Calculated properties

MoTe₄W, 2D sheet
functional: r²SCAN
valence band maximum below the vacuum level: 4.92 eV

rutile GeO₂, (100) facet, 4.4 Å film
functional: PBE
valence band maximum below the vacuum level: 8.58 eV